DFT results

Calculations on RuAl5Cu (space group P-6m2) with SevenNet-l3i5 (machine-learned potential) yield a lowest zone-centre optic mode frequency (negative when imaginary) of 24.91 1/cm.

Calculations on CuFe (space group R-3m) with EAM (force field) yield a lowest zone-centre optic mode frequency (negative when imaginary) of 94.83 1/cm.

Calculations on H2SnMoO6 (space group R-3) with PET-OMAD-S (machine-learned potential) yield a lowest zone-centre optic mode frequency (negative when imaginary) of -1391 1/cm.

With PET-MAD-S 1.6 (machine-learned potential), we obtain for HfWSi4 (space group F222) a lowest zone-centre optic mode frequency (negative when imaginary) of 123.7 1/cm.

With r2SCAN meta-GGA, we obtain for cubic BaSi2 (space group P4_132) a lowest zone-centre optic mode frequency (negative when imaginary) of 58.71 1/cm.

With DFT (PBEsol), we obtain for B2 NiGa (-1% equibiaxial strain in (110)) a lowest zone-centre optic mode frequency (negative when imaginary) of 208.3 1/cm.

Calculations on KLaTi2O6 (space group P4/mmm) with r2SCAN meta-GGA yield a lowest zone-centre optic mode frequency (negative when imaginary) of -52.86 1/cm.

With MACE-MPA-0 (machine-learned potential), we obtain for MoGeSi (space group P4mm) a lowest zone-centre optic mode frequency (negative when imaginary) of 80.39 1/cm.

With PET-OMAD-S (machine-learned potential), we obtain for AlSn (space group P-6m2) (uniaxially strained by -3% along [0001]) a lowest zone-centre optic mode frequency (negative when imaginary) of 106.2 1/cm.

With DFT (PBEsol), we obtain for rutile GeO2 (under 5 GPa pressure) a lowest zone-centre optic mode frequency (negative when imaginary) of 142.3 1/cm.

With RPBE, we obtain for a 2D form of NbSe2 a lowest zone-centre optic mode frequency (negative when imaginary) of 120.8 1/cm.

With PBE+D3(BJ), we obtain for 1T-SnSe2 (space group P-3m1) (+3% biaxial strain in the (0001) plane, other dimensions held) a lowest zone-centre optic mode frequency (negative when imaginary) of 119.7 1/cm.

With PET-OMat-S (machine-learned potential), we obtain for TiMoN2 (space group P63/mmc) (-1% biaxial strain in the (0001) plane) a lowest zone-centre optic mode frequency (negative when imaginary) of 123.7 1/cm.

With PET-OMat-S (machine-learned potential), we obtain for HfTiN2 (space group Pmmn) a lowest zone-centre optic mode frequency (negative when imaginary) of 133.7 1/cm.

Calculations on WZ GaAs (-1% equibiaxial strain in (10-10)) with MACE-MPA-0 (machine-learned potential) yield a lowest zone-centre optic mode frequency (negative when imaginary) of 64.50 1/cm.

With GFN1-xTB (tight binding), we obtain for Ge7Sn (space group P3m1) (+3% equibiaxial strain in (0001), other strain components zero) a lowest zone-centre optic mode frequency (negative when imaginary) of 35.98 1/cm.

With SevenNet-l3i5 (machine-learned potential), we obtain for PdCo3GeSi3 (space group Pm) a lowest zone-centre optic mode frequency (negative when imaginary) of 94.63 1/cm.

Calculations on ZrSiN2O (space group Cc) with MACE-MPA-0 (machine-learned potential) yield a lowest zone-centre optic mode frequency (negative when imaginary) of 108.9 1/cm.

Calculations on TiCl4 (space group C2/c) with PBE+D3(BJ) yield a lowest zone-centre optic mode frequency (negative when imaginary) of 60.34 1/cm, an average ε_∞ of 3.980 and a direction-averaged n(0) of 1.995.

With PET-OMAD-S (machine-learned potential), we obtain for AuCuSn2 (space group C2/m) a lowest zone-centre optic mode frequency (negative when imaginary) of 32.18 1/cm.

Calculations on Al4As3Sb (space group Pmm2) with DFT-LDA yield a lowest zone-centre optic mode frequency (negative when imaginary) of 68.63 1/cm.

Calculations on CuCoNi (space group I4mm) with SevenNet-l3i5 (machine-learned potential) yield a lowest zone-centre optic mode frequency (negative when imaginary) of 156.4 1/cm.

With PET-OMAD-S (machine-learned potential), we obtain for Cd4S3Se (space group P3m1) a lowest zone-centre optic mode frequency (negative when imaginary) of 29.63 1/cm.

With PBE+D3(BJ), we obtain for Al2SeS (space group P-3m1) (at the lattice parameters of Ga2SeS) a lowest zone-centre optic mode frequency (negative when imaginary) of 27.96 1/cm.